Computed values

According to r2SCAN, SrNiRhP2 in I-4m2 has an interband ε2 (0.5 eV) of 50, an interband ε2 (0.75 eV) of 31, an interband ε2 (1 eV) of 23, an interband ε2 (1.25 eV) of 15, an interband ε2 (1.5 eV) of 9.5 and an interband ε2 (2 eV) of 6.2.
According to r2SCAN, Y3Ni2Ge4 in C2/m has an elastic constant (C44) of 54.9 GPa, an elastic constant (C55) of 49.8 GPa, an elastic constant (C66) of 82.9 GPa, an elastic constant (C15) of 2.1 GPa, an elastic constant (C25) of 9.1 GPa and an elastic constant (C35) of -12.8 GPa.